Simulation summary

formula; method; remark; reaction energy (each species adsorbed separately) [eV]
cyclo[CH(O)CH2CH2CHCHCH]* + O* → cyclo[CCH(O)CH2CH2CHCH]* + OH* on Ru(10-11); optB88-vdW//rev-vdW-DF2; not checked against measurements; 0.37